r2SCAN run on Na2 Pu1 Se4 Ti1 in P2/m finished: Js = 0.37 T, spin polarisation P(EF) = 100 %
r2SCAN+U run on Li2BaCoO4 in I-42m finished: Js = 0.56 T